First-principles data

Within r2SCAN+rVV10, hexagonal PdSrO3 [P63cm] is found to have a density of 6.01 g/cm³, an energy above competing phases of -13 meV/atom and a cohesive energy of 4.68 eV/atom.